Ru at the Ga position in hexagonal GaN (charge +2, spin 1/2, about Cs symmetry, nucleus: Ga with 4 N at 1.92 to 2.03 Å, 3.2 Å from the atom with the most spin, mean of 2 alike) was studied in r2SCAN on HSE06 geometries, where its e²qQ/h for ⁶⁹Ga equals 26.7 MHz and its spin-up minus spin-down electron count in the atom's Voronoi cell equals 0.003 electrons.

The In-Li pair (In_Ga–Li_Ga) in β-Ga₂O₃ (C2/m, monoclinic) (charge -1, spin 1/2, on the Ga site with 4 O at a mean 1.84 Å and the Ga site with 6 O at a mean 2.00 Å, about C1 symmetry, nucleus: Ga with 6 O at 1.92 to 2.07 Å, 1.98 Å from the atom with the most spin) was studied in PBEsol on HSE06 geometries (remark: the sign means little, as η is near 1), where its e²qQ/h for ⁶⁹Ga equals -7.19 MHz.